formula; space group; case; method; remark; ²⁹Si isotropic hyperfine coupling constant [MHz]; ²⁹Si anisotropic hyperfine parameter b (with A∥ = a + 2b) [MHz]
alpha-quartz SiO2; P3221; P on Si's site, charge 0, spin 1/2, about C2 symmetry, nucleus: Si with 4 O at 1.60 to 1.63 Å, 3.06 Å from the atom with the most spin, mean of 2 alike; r2SCAN on HSE06 geometries; "this charge is never the stable one; the isotropic part lacks core polarization"; 0.39; 0.26
4H-carborundum; P6_3mc; substitutional boron impurity at the carbon site, 4H polytype, charge +1, spin 1, on the quasi-cubic site of C, about Cs symmetry, nucleus: Si with 4 C at 1.88 to 1.90 Å, 3.21 Å from the atom with the most spin; hybrid DFT (HSE06); "the ground state is unsure; the isotropic part lacks core polarization"; 6.19; 0.64
β-Si3N4; P63/m; Ti on Si's site next to a vacancy of N, charge -2, spin 1/2, on the N site with 3 Si at a mean 1.74 Å, about Cs symmetry, nucleus: Si with 3 N at 1.78 to 1.81 Å, 2.57 Å from the atom with the most spin, mean of 2 alike; hybrid DFT (HSE06); the isotropic part lacks core polarization; 75.4; -2.10
c-elemental silicon; -; pair made of a carbon interstitial defect and sulfur at a substitutional site, charge +1, spin 1/2, about Cs symmetry, nucleus: Si with 4 Si at 2.34 to 2.36 Å, 3.37 Å from the atom with the most spin, mean of 2 alike; PBEsol on HSE06 geometries; "another electronic state than HSE06's; the isotropic part lacks core polarization"; -5.55; -2.31